Simulation summary

Within Stillinger-Weber (force field), CdHgZnTe3 (Imm2) is found to have a lowest optical phonon at the zone centre (negative if imaginary) of 48.47 cm⁻¹.

Within PET-OMat-S (machine-learned potential), Nb4VN5 (P-6m2) is found to have a lowest optical phonon at the zone centre (negative if imaginary) of 104.3 cm⁻¹.

Within PET-MAD-S 1.6 (machine-learned potential), InGa2B2N5 (I-4m2) is found to have a lowest optical phonon at the zone centre (negative if imaginary) of 92.37 cm⁻¹.

Within MACE-MPA-0 (machine-learned potential), ScAuTi2O6 (I-42m) is found to have a lowest optical phonon at the zone centre (negative if imaginary) of -227.6 cm⁻¹.

Cs2PbSnCl6 (P4/m) was studied in PET-OMat-S+D3(BJ) (machine-learned potential), where its lowest optical phonon at the zone centre (negative if imaginary) equals -67.72 cm⁻¹.

Within PET-OMat-S (machine-learned potential), CrTiNbN3 (P3m1) is found to have a lowest optical phonon at the zone centre (negative if imaginary) of 89.34 cm⁻¹.

SnGe11 (P3m1) was studied in r²SCAN, where its lowest optical phonon at the zone centre (negative if imaginary) equals 37.45 cm⁻¹.

As measured, unstrained AlF3 (R-3c) has a refractive index of 1.38 (at 589 nm). Within PBEsol, rhombohedral AlF3 ((0001)-plane biaxial strain: +2%) is found to have a lowest optical phonon at the zone centre (negative if imaginary) of 48.35 cm⁻¹, a mean electronic relative permittivity of 1.943, a long-wavelength refractive index (mean over directions) of 1.394 and a birefringence (extraordinary less ordinary index) of 0.000.

KScO2 (R-3m) was studied in LDA, where its lowest optical phonon at the zone centre (negative if imaginary) equals 139.2 cm⁻¹.

LiCo6In3Sb3 (P-6m2) was studied in SevenNet-0 (machine-learned potential), where its lowest optical phonon at the zone centre (negative if imaginary) equals -33.11 cm⁻¹.

Ga3AlN4 (Cm) was studied in PBE, where its lowest optical phonon at the zone centre (negative if imaginary) equals 144.7 cm⁻¹, its mean electronic relative permittivity equals 5.564 and its long-wavelength refractive index (mean over directions) equals 2.359.

Mn3RhN (Pm-3m) (at a pressure of 6 GPa) was studied in r²SCAN, where its lowest optical phonon at the zone centre (negative if imaginary) equals -172.9 cm⁻¹.

Within MEAM (force field), MnFe2Ni9 (P4/mmm) is found to have a lowest optical phonon at the zone centre (negative if imaginary) of 103.5 cm⁻¹.

Within PET-MAD-S 1.6 (machine-learned potential), BaBrI (F-43m) (in the unit cell of BaClI) is found to have a lowest optical phonon at the zone centre (negative if imaginary) of 88.38 cm⁻¹.

Within LDA, Zn2Cl3Br (P3m1) is found to have a lowest optical phonon at the zone centre (negative if imaginary) of 29.13 cm⁻¹.

Within PET-MAD-S 1.6 (machine-learned potential), SnGeSi4N8 (Pm) is found to have a lowest optical phonon at the zone centre (negative if imaginary) of 84.83 cm⁻¹.

Within PET-OMat-S+D3(BJ) (machine-learned potential), WMoS3Te (P3m1) ((0001)-plane biaxial strain: +1.5%) is found to have a lowest optical phonon at the zone centre (negative if imaginary) of 32.43 cm⁻¹.

Within r²SCAN, Mg6SeTe5 (Cmmm) ((001)-plane biaxial strain: +1.6%) is found to have a lowest optical phonon at the zone centre (negative if imaginary) of -87.88 cm⁻¹.

Within r2SCAN+rVV10, MoO3-II (uniaxial strain ε = -0.8% along [010]) is found to have a lowest optical phonon at the zone centre (negative if imaginary) of 97.83 cm⁻¹.

hexagonal TaB2 was studied in PW91, where its lowest optical phonon at the zone centre (negative if imaginary) equals 400.6 cm⁻¹.

zinc-blende GaP (F-43m) (-2% uniaxial strain along [110]) was studied in r²SCAN, where its lowest optical phonon at the zone centre (negative if imaginary) equals 361.1 cm⁻¹.

breithauptite (NiSb) (P63/mmc) (+2% uniaxial strain along [0001]) was studied in LDA, where its lowest optical phonon at the zone centre (negative if imaginary) equals 138.4 cm⁻¹.

Within PET-MAD-S 1.6 (machine-learned potential), Na2NiO2 (Immm) (uniaxial strain ε = +2% along [100]) is found to have a lowest optical phonon at the zone centre (negative if imaginary) of 147.1 cm⁻¹.

Within PET-OMat-S (machine-learned potential), MgHg3S3Se (R3m) is found to have a lowest optical phonon at the zone centre (negative if imaginary) of 20.97 cm⁻¹.